A (100)-oriented surface of HfGe₂BiO₈ (I4̄m2, #119) (thickness t = 3.4 Å) was studied in HSE06, where its density of states within about 0.2 eV of the Fermi level equals 0.107 states/eV per atom.
A (010)-oriented surface of Nb₂C (Pnma, #62) (thickness t = 6.1 Å) was studied in r²SCAN, where its density of states within about 0.2 eV of the Fermi level equals 0.739 states/eV per atom.
Within r²SCAN, a (100)-oriented surface of Ti₂BN (Cmcm, #63) (thickness t = 6.2 Å) is found to have a density of states within about 0.2 eV of the Fermi level of 0.519 states/eV per atom.
Within HSE12s, a (001) film of Mg2Pd4Sn3 (about 9 Å thick ({0001} on the underlying hexagonal axes), with Pb for the outermost Sn) is found to have a density of states within about 0.2 eV of the Fermi level of 0.354 states/eV per atom.
A (10-10) film of GaIn₂Mg₃Ca₃ (with a thickness of about 14 Å, orientation given in the ordered crystal's own axes) was studied in WC (remark: doubtful), where its density of states within about 0.2 eV of the Fermi level equals 0.599 states/eV per atom.
A (101̄0)-oriented surface of Ti₂NbC₃ (P3̄m1, #164) (thickness t = 5.3 Å) was studied in rev-vdW-DF2, where its density of states within about 0.2 eV of the Fermi level equals 0.338 states/eV per atom.
The (10-10) surface of NiWP2 (P63/mmc) (5.7 Å film) was studied in PBEsol, where its density of states within about 0.2 eV of the Fermi level equals 0.682 states/eV per atom.
A (101̄0)-oriented surface of WB₄ (P6₃/mmc, #194) (thickness t = 5.1 Å) was studied in HSE06, where its density of states within about 0.2 eV of the Fermi level equals 0.233 states/eV per atom.
A (110)-oriented surface of ZnIrScY (F4̄3m, #216) (thickness t = 9.5 Å) was studied in PBEsol, where its density of states within about 0.2 eV of the Fermi level equals 0.806 states/eV per atom.
A (001)-oriented surface of In₃Au₄Pd₂ (C2/c, #15) (thickness t = 10.2 Å) was studied in r²SCAN, where its density of states within about 0.2 eV of the Fermi level equals 0.276 states/eV per atom.
MoScC₂ (P6₃/mmc, #194) was studied in r2SCAN+rVV10, where its density of states within about 0.2 eV of the Fermi level equals 0.626 states/eV per atom.
CeMg (Pm3̄m, #221) was studied in r²SCAN, where its density of states within about 0.2 eV of the Fermi level equals 3.327 states/eV per atom and its mean Fermi velocity equals 0.960 10⁵ m/s.